the barium copper oxide BaCu2O4 (Fmmm) (ion: Ba, by: vacancy, directions: 1) was studied in a search for hops corrected in HSE06 (with a learned potential, which alone relaxed some or all structures), where its HSE06 migration energy for vacancy-mediated Ba diffusion along the most favorable pathway equals 1.13 eV.